With r2SCAN on HSE06 geometries, we obtain for a manganese-on-silicon substitution in beta-Si3N4 (charge -1, spin 2, about Cs symmetry, nucleus: N with 2 Si at 1.67 Å and 1 Mn at 1.93 Å, 1.93 Å from the atom with the most spin, mean of 2 alike) a quadrupolar coupling constant CQ for nitrogen-14 of 0.98 MHz and a Voronoi spin population of the atom of 0.089 electrons.